harmonic transition-state theory on RPBE//rev-vdW-DF2 predicts that the dissociation of adsorbed SiH$_4$ into adsorbed SiH$_3$ and H on Cl-precovered Rh(111) (4.0 Cl atoms per nm²) (in-plane cell area 1.01 nm²) (remark: any barrier to entering the layer is left out; no saddle was found on the path; further bonds break past the saddle) has a log10 of the reactive sticking probability at 300 °C, assuming no blocking by the layer of -3.6.
harmonic transition-state theory on rev-vdW-DF2 gives the reaction Ru(EtCp)(dmpd)* → Ru(cyclo[C(CHCH3)CHCHCHCH])(dmpd)* + H* on Ru(0001) precovered with 0.6 dmpd per nm² (1.59 nm² cell, dmpd: 2,4-dimethylpentadienyl) (remark: this method missed its lab check on clean surfaces' barriers; any barrier to entering the layer is left out; may be too fast, as any rise to the separated fragments isn't counted) a log10 of the reactive sticking probability at 300 °C, assuming no blocking by the layer of 0.0.
harmonic transition-state theory on RPBE//rev-vdW-DF2 gives N$_2$H$_4$* → NH$_2$NH* + H* on Mo(110) precovered with 12.5 NH/nm² (in-plane cell area 1.12 nm²) (remark: the barrier may be too high, as the path starts above the reactants' lowest state; any barrier to entering the layer is left out) a log10 of the reactive sticking probability at 300 °C, assuming no blocking by the layer of -16.7.
harmonic transition-state theory on RPBE//rev-vdW-DF2 gives the reaction HI* → H* + I* on Al/Ni-terminated NiAl(110) precovered with 4.3 I per nm² (in-plane cell area 0.94 nm²) (remark: any barrier to entering the layer is left out) a log10 of the reactive sticking probability at 300 °C, assuming no blocking by the layer of -6.0.